First-principles data

MgNi2Sb2Zr in I-42d, no. 122 was studied in r2SCAN meta-GGA, where its second-order elastic constant C11 equals 215 GPa, its second-order elastic constant C12 equals 64.0 GPa, its second-order elastic constant C13 equals 61.1 GPa, its second-order elastic constant C33 equals 211 GPa, its second-order elastic constant C44 equals 69.2 GPa and its second-order elastic constant C66 equals 65.7 GPa.